First-principles data

According to DFT-PBE, Ca₂LaPt (Pnma) has a net magnetization of 0.00 μ_B/atom.
According to hybrid DFT (HSE06), Ba₂LaReO₆ (I4/m) has a calculated direct band gap of 1.04 eV, a density of 7.34 g/cm3 and an energy relative to the most stable decomposition products of 1 meV atom⁻¹.
At the DFT (r2SCAN) level, Cs₂AgCoCl₆ (Fm3̄m) shows an E_f of -1.43 eV per atom.
At the DFT-PBE level, UAuP (P6₃/mmc) shows a V/N of 20.3 Å^3/atom.
According to DFT (r2SCAN), BaMnIrO₆ (P312) has a largest local moment of 2.40 μ_B and a volume magnetization μ0M of 0.00 T.
According to r²SCAN+rVV10, KBaBiCl₆ (P3̄1c) has an E_f of -2.00 eV per atom.
According to DFT (r2SCAN), LiBeH3 (P-1) has a net magnetization of 0.00 μ_B/atom.
According to DFT (r2SCAN), AcNbO₄ (Cmc2₁) has a calculated bandgap energy of 3.26 eV.